First-principles data

PET-OMat-S (machine-learned potential) run on PuSbTe [P4/nmm] finished: formation energy = -0.89 eV/atom
LDA (VWN) run on La2AsN [P4/mmm], uniaxial [110] strain of +1.2% finished: calculated band gap = 0.00 eV
r²SCAN run on PrMo2Si2C [P4/mmm] finished: reflectance at 589 nm = 52.46 %, refractive index at 589 nm = 3.140, extinction coefficient at 589 nm = 3.046, refractive index at 193 nm = 1.849, extinction coefficient at 193 nm = 2.261
WC run on CrMoRu6 [P-6m2] finished: calculated band gap = 0.00 eV
r2SCAN-L run on Cr3Sn [Pm-3n] finished: formation energy = 0.34 eV/atom
GGA-PBEsol run on Ca4MgTe4S [Immm] finished: formation energy = -1.55 eV/atom
SevenNet-0 (machine-learned potential) run on YSc2InAs [P4/mmm] finished: shear modulus (Hill average) = 17.50 GPa, Young's modulus (Hill average) = 48.11 GPa, elastic constant C11 = 150.6 GPa, elastic constant C12 = 26.56 GPa, elastic constant C13 = 21.29 GPa, elastic constant C33 = 135.2 GPa
rSCAN run on Ti3Mo2C2N3 [R3m], pressurized to 8 GPa finished: density of states within about 0.2 eV of the Fermi level = 0.412 states/eV per atom
GGA-PBEsol run on Nb2VNi [Ama2], uniaxial [010] strain of +0.8% finished: calculated band gap = 0.00 eV
r²SCAN run on orthorhombic URe2, +3% (001) biaxial strain, out-of-plane dimension fixed finished: calculated band gap = 0.00 eV
RPA@r2SCAN run on ZnPd2In [Fm-3m] (remark: doubtful: it includes the strain energy of another functional's geometry) finished: formation energy = -0.61 eV/atom
r²SCAN run on CoNiGa2 [Pm] finished: reflectance at 589 nm = 41.88 %, refractive index at 589 nm = 2.729, extinction coefficient at 589 nm = 2.209, refractive index at 193 nm = 1.668, extinction coefficient at 193 nm = 2.752
GGA-PBEsol run on Si4Ge3Sn [Pmm2], +1.5% equibiaxial strain in (010) (remark: without LO-TO splitting) finished: highest zone-center phonon = 393 cm-1
MACE-MPA-0 (machine-learned potential) run on RbLuTe2 [P63/mmc] finished: volume = 36.8 Å³/atom
HSE run on YInTi2O7 [Imma] finished: volume = 11.4 Å³/atom
DFT-LDA run on Y2O3 [Pbcn] (remark: doubtful: it includes the strain energy of another functional's geometry) finished: energy relative to the Ia-3 structure = 60.78 meV/atom
vdW-DF-cx run on In4GaPSb4 [R3m] finished: formation energy = -0.03 eV/atom
PET-OMAD-S (machine-learned potential) run on TiZr2Ru4Ge2Si2 [Immm] finished: bulk modulus = 185 GPa
HISS run on WMn2InB4 [Pmmm] finished: density of states within about 0.2 eV of the Fermi level = 0.259 states/eV per atom, spin polarisation near the Fermi level = -25.62 %, largest spin moment on one atom = 3.184 μB
HSE06+D3(BJ) run on TaF3Br [C2/m] (remark: doubtful) finished: hole mass (harmonic mean over directions) = 2.156 m_e
GGA-PBEsol run on KSbF6 [R-3] finished: shear modulus (Hill average) = 6.47 GPa, Young's modulus (Hill average) = 16.75 GPa, elastic constant C11 = 24.25 GPa, elastic constant C12 = 11.48 GPa, elastic constant C13 = 6.73 GPa
r²SCAN run on IrAgCuAl5 [P3m1] finished: formation energy = -0.34 eV/atom
AM05 run on Y2FeC [Immm], spins alternating (001) planes finished: density of states within about 0.4 eV of the Fermi level = 0.873 states/eV per atom, largest spin moment on one atom = 0.643 μB, energy relative to the ferromagnetic start = 2.36 meV per Fe atom
MEAM (force field) run on MnFe [Cmmm] finished: shear modulus (Hill average) = 44.05 GPa, Young's modulus (Hill average) = 120.1 GPa, Poisson's ratio (Hill average) = 0.363, longitudinal speed of sound in a polycrystal = 5.194 km/s, transverse speed of sound in a polycrystal = 2.409 km/s, elastic Debye temperature = 351.7 K